oxygen vacancy (V_O) in the vicinity of the β-Ga₂O₃(2̄01)/amorphous SiO₂ interface, 1.0 Å into the β-Ga2O3 from interface 1, total charge +2, reaction: H in the O vacancy + H on a nearby anion → the vacancy + H2 by r²SCAN + harmonic transition-state theory (remark: one path at one site in one model; only H's modes are counted; no tunnelling; not checked against measurements) => forward kinetic isotope effect, k_H/k_D, at 125 °C 4.4, forward kinetic isotope effect, k_H/k_D, at 400 °C 2.6, KIE (k_H/k_D) of the reverse reaction at 125 °C 1.9, KIE (k_H/k_D) of the reverse reaction at 400 °C 1.9
bare Ge(100) in the p(2×2) buckled-dimer reconstruction, Al atom (in AlCl2; bonded to 2 Cl, and to 2 Ge of the surface) of the adsorbed product of the step AlCl3 → AlCl2* + Cl*, at a coverage of 0.78/nm² by HSE06 ΔSCF on r²SCAN+rVV10 geometries (remark: not checked against measurements; the product may have lower forms) => Al 2p3/2 binding energy shift relative to Al bonded to 3 Cl in gas-phase AlCl₃ -4.36 eV
hydroxylated h-La₂O₃(0001) with 10.0 OH nm⁻², surface O atom (bonded to H and 2 La, and to Al of the adsorbate; donating an H bond to O; 0.1 Å above the adsorbate-free surface's top heavy atom) beside the adsorbed product of the step O-AlMe2* + H2O → O-AlMe(OH)* + CH4 (earlier: AlMe3 monomer binds at O-H and loses Me as CH4), at a coverage of 0.83/nm² by r²SCAN on r²SCAN+rVV10 geometries (remark: one of several forms of this termination; the surface is metastable, as it has a lower form; the product may have lower forms) => ground-state QTAIM charge of O -1.49 e
single Ta atom on suspended 1H-MoS₂ monolayer with a nearest opposite-face pair of S vacancies at 6% biaxial tension by RPBE on r²SCAN+rVV10 geometries (remark: not checked against measurements; leaving the opening costs more) => activation energy for penetration of the sheet from the site where it lands 1.46 eV
monoclinic ZrO₂, Mg–Si complex (Mg_{Zr}–Si_{Zr}), charge -1, spin 1/2, about C1 symmetry, nucleus: Zr with 7 O at 2.09 to 2.19 Å, 2.09 Å from the atom with the most spin by HSE06 hybrid DFT (remark: this charge is never the stable one; the isotropic part is numerically unsure by about 3 MHz; the isotropic part lacks core polarization) => ⁹¹Zr hyperfine interaction tensor eigenvalue closest to zero 12.6 MHz, intermediate-magnitude principal value of the ⁹¹Zr hyperfine tensor 12.9 MHz, zirconium-91 principal hyperfine coupling (largest in magnitude) 14.2 MHz
amorphous Al₂O₃ bearing OH, reconstructed and then loaded with 0.9 HCl per square nanometre, recoil ejection of AlCl from the surface, kick along the outward normal to the group fragment of 1 Al and 1 Cl as a whole, which has 4 Al-O bonds to the surface and whose Al lies 2.50 Å below the highest atom, 1.11 nm² cell at 0 K, one trajectory after a recoil of 20.39 eV by r²SCAN molecular dynamics (remark: a learned potential made the glass) => rise of the fragment of 1 Al and 1 Cl (at 65.42 fs) 3.51 Å, rise of the fragment of 1 Al and 1 Cl (at 80.42 fs) 4.05 Å, rise of the fragment of 1 Al and 1 Cl (at 93.92 fs) 4.51 Å
a-LaAlO₃, reaction La-O + H2 → La-H + H-O of one molecule with one La-O bond, at a typical 2.5 Å La–O bond (attacked La with CN = 8 to O, leaving O bound to 1 Al + 3 La, angles 92°, 98° and 104° to the bond), at the saddle point by r²SCAN+rVV10 (remark: a learned potential made the glass; other bonds change too; leaves out any barrier to the bond's final parting) => partial charge of the attacked lanthanum from Bader analysis 2.13 e, Bader charge on the leaving O atom -1.47 e, QTAIM charge of the molecule's attacking H atom -0.64 e, QTAIM charge of the transferred H atom 0.61 e
a-InGaZnO (In:Ga:Zn = 5:1:3), O atom (bonded to 1 In, 1 Ga and 2 Zn; 3.21 Å from the defect) at an O vacancy (charge 0; the missing O was bonded to 2 In and 2 Zn; nearest metals Zn at 1.6 Å, Zn at 1.7 Å, In at 2.0 Å, In at 2.3 Å and Ga at 3.3 Å) by HSE06 on r²SCAN geometries (remark: such values missed their lab check; a learned potential made the glass; the structure isn't a minimum in HSE06) => ¹⁷O quadrupole coupling constant (C_Q) -2.99 MHz
Si dangling bond (backed by three O) with added O near the interface of SiO2 on Si(110), 4.3 Å from interface 2 on the amorphous SiO₂ side by r2SCAN meta-GGA (remark: one site in one model; the site was built around H, so may be tight; a lower structure may be missing; not checked against measurements) => passivation reaction energy referenced to molecular O₂ (E_F at Si mid-gap, negative = exothermic) -2.90 eV, passivation reaction energy (negative if exothermic) from H₂O, releasing H₂, Fermi level at mid-gap of Si -0.42 eV
Si vacancy near the relaxed Si₀.₇₅Ge₀.₂₅(001)/SiO₂ interface, z = 3.8 Å into Si₀.₇₅Ge₀.₂₅ from interface 1, NN: 1 Ge + 3 Si, E_F = Si₀.₇₅Ge₀.₂₅ VBM, against Si by HISS (remark: one site in one model; includes a wider rearrangement of the stack; the defect moves or rebonds away from this site; not converged with the cell's size; not checked against measurements) => E_f (q = -1) 4.05 eV
Ru(0001) with hcp-site O at one-quarter-monolayer coverage in a (2×2) arrangement, band of the antisymmetric deformation of CH3 bonded to Ru (mixed with the antisymmetric deformation of CH3 bonded to In; 2 modes per cell) at the reacting site after the step InMe3 → InMe2* + Me*, cell area 1.0 nm² by r²SCAN+rVV10 (remark: not checked against measurements; the product may have lower forms) => infrared intensity I_⊥ (per cell, field perpendicular to the surface plane) 0.0 km/mol
Mo (space group Im-3m), ordered alloy with Cd on 1 of 16 Mo sites, neutral Mo15Cd cell of symmetry Pm-3m by r2SCAN meta-GGA => average lattice parameter a referred to the host unit cell 3.166 Å
Mg-decorated Σ5 (310)[001] symmetric tilt grain boundary in bcc W, GB solute coverage = 1.26 atoms nm⁻² by r2SCAN meta-GGA (remark: this method missed its lab check) => min. E_seg, E(most stable segregation site) − E(most stable site in bulk W) -0.29 eV
hydroxylated anatase TiO₂(001) surface (4.7 terminal OH/nm²), intact adsorbed HNMe2, at a coverage of 0.78/nm² by r²SCAN on r²SCAN+rVV10 geometries (remark: the real surface's full reconstruction is left out; at best metastable, as a reacted form is lower) => vacuum-level shift upon adsorption (vs. the adsorbate-free surface) -0.64 eV
a 3-atom Re cluster on Ta(110), lowest form found, unreacted with the surface by r²SCAN+rVV10 (remark: this method missed its lab check) => average adatom–adatom binding energy per atom of the cluster, isolated-adatom reference (positive = attractive) 0.06 eV, single-atom removal energy, referenced to an isolated adatom on the surface 0.31 eV, ΔE per atom relative to bulk metal 0.90 eV, cluster binding energy per atom with respect to atoms in vacuum (> 0 if bound) 7.06 eV
reaction Ru(Me-amd)2(CO)2* → Ru(Me-amd)(CO)2* + Me-amd* on Al-terminated RuAl(100) precovered with 1.9 Me-amd per nm², 1.61 nm² cell, Me-amd: N,N'-dimethylacetamidinate by RPBE//rev-vdW-DF2 (remark: the clean surface was searched harder than the layer; DFT didn't follow the whole path; the clean surface's value is doubtful) => ΔE_a,app (covered − clean), with gas-phase reference states 1.13 eV
N-vacancy–2F complex near the interface of a SiO₂ overlayer on the polar GaN faces, 1.3 Å deep in GaN, interface 1, Ga-face (0001) GaN/SiO₂ by HISS (remark: one site in one model; the defect moves or rebonds away from this site; includes a wider rearrangement of the stack; not checked against measurements) => energy released on binding 2 free F atoms at constant charge 0 8.92 eV, energy released on binding 2 free F atoms at constant charge -1 9.55 eV, binding energy of 2 F atoms with respect to free atoms, positive for bound, Fermi level at the GaN conduction-band edge 9.55 eV
clean Al(111) surface, O atom (bonded to 3 Al of the surface) of reacted H2O2 (split into H2O (on Al) and O (on Al)), at a coverage of 0.91/nm² by r²SCAN ΔSCF on r²SCAN+rVV10 geometries (remark: not checked against measurements; other products may be lower) => O 1s core-level shift relative to O bonded to H and O in gas-phase H₂O₂ (adsorbate-free surface's work function added) -5.77 eV, initial-state part of the O 1s shift (relative to O bonded to H and O in gaseous H2O2, after adding the adsorbate-free surface's work function) -1.31 eV, final-state (screening) part of the O 1s shift (relative to O bonded to H and O in gaseous H2O2, after adding the adsorbate-free surface's work function) -4.46 eV
amorphous indium-zinc oxide (1:1 In:Zn), Zn atom (bonded to 5 O; to 4 O without the defect; 2.99 Å from the defect) at an O vacancy (charge +2; the missing O was bonded to 3 In and 1 Zn; nearest metals Zn at 1.8 Å, In at 2.5 Å, In at 2.7 Å, In at 2.7 Å and Zn at 3.0 Å) by r2SCAN meta-GGA (remark: not checked against measurements; a learned potential made the glass; includes a lasting rearrangement of the glass; without the cell's charged background, about 0.2 eV higher per unit of positive charge; with the core hole its sign may differ) => Zn 1s binding energy shift in the initial-state approximation, relative to the Zn mean in the pristine film -0.08 eV, initial-state ΔBE(Zn 1s) vs. the same atom without the defect -0.29 eV
rock-salt PbSe (space group Fm3̄m), P interstitial by r²SCAN+rVV10 with HSE06 band edges (remark: a lower state may be missing; spin-orbit coupling matters here, and is left out; this method missed its lab check) => acceptor ionization energy (0/−1) 0.32 eV, (0/−1) defect level below the bottom of the conduction band 0.40 eV
(001)-oriented monoclinic HfO₂ on amorphous SiO₂, O atom (bonded to 1 Si at 1.58 Å and 1 Hf at 2.03 Å with an angle of 114°; 3.2 Å from the defect's centre; 0.3 Å into the amorphous SiO2 from the interface) at an O vacancy with 2 Al in place of 2 Hf beside it (charge 0; 1.3 Å into the monoclinic HfO2 from the interface) in a stack by HSE06 hybrid DFT (remark: one small model of the interface) => IAO partial charge on O in the ground state -0.87 e
one zirconium atom incorporated on the tungsten sublattice of tetragonal WSi₂ at 1.2 Å below the silicon-terminated (112) face by rev-vdW-DF2 (remark: this method missed its lab check on pure metals) => formation energy of substitutional Zr on the W site (referenced to the elemental solids) -0.46 eV, energy change on moving the impurity to this site from an equivalent site 5.1 Å below the surface -0.74 eV
a-InGaZnO (In:Ga:Zn = 3:2:1), O atom (bonded to 4 In; 2.73 Å from the defect) at an O vacancy (charge +2; the missing O was bonded to 4 In; nearest metals In at 2.2 Å, In at 2.4 Å, In at 2.5 Å, In at 2.5 Å and In at 3.0 Å) by HSE06 on r²SCAN geometries (remark: such values missed their lab check; a learned potential made the glass) => ¹⁷O quadrupole coupling constant (C_Q) 3.86 MHz
AuAl₂ (space group Fm3̄m), Ta diffusion by exchange with a vacancy, Al sublattice, paired with V_Al, rich limits at the elemental references or the onset of spontaneous vacancy formation, other compounds not considered by optB86b-vdW on r²SCAN geometries (remark: the same calculation in r2SCAN missed its lab check; diffusion in real samples may be far faster) => diffusion activation energy at the equilibrium vacancy concentration under Au-rich conditions 2.13 eV, diffusion activation energy at the equilibrium vacancy concentration under Al-rich conditions 2.79 eV